Simulation summary

Fe3Al (Fm-3m), antimony at the aluminum position, substitution level 1/8; SevenNet-l3i5 (machine-learned potential); substitutional energy: 1.3 eV
Cd4S3Te (Pm), In substituting for Cd (site 2 of 4), 1 in 16; SOGGA11 (remark: doubtful: it includes the strain energy of another functional's geometry); substitutional energy: 1.1 eV
orthorhombic GeSe, cadmium at the germanium position, substitution level 1/16; LDA (remark: doubtful: it includes the strain energy of another functional's geometry); substitutional energy: 0.0 eV
γ-MoC, vanadium at the molybdenum position, substitution level 1/18; PET-OMat-S (machine-learned potential); substitutional energy: -0.1 eV
Si (Ia-3), substitutional beryllium, substitution level 1/64; BEEF-vdW (remark: doubtful: it includes the strain energy of another functional's geometry); substitutional energy: 1.2 eV
InAl3N4 (Cmmm), Cd substituting for In, 1 in 4; r2SCAN-L (remark: doubtful: it includes the strain energy of another functional's geometry); substitutional energy: 1.9 eV
Mg2Ta2Ir3 (R-3m), silver at the iridium position (11-fold site), substitution level 1/12; r2SCAN; substitutional energy: 2.7 eV
Ni8AgCu4Sn3 (Pmmm), In substituting for Sn (site 1 of 2), 1 in 6; HSE06 (remark: doubtful: it includes the strain energy of another functional's geometry); substitutional energy: 0.3 eV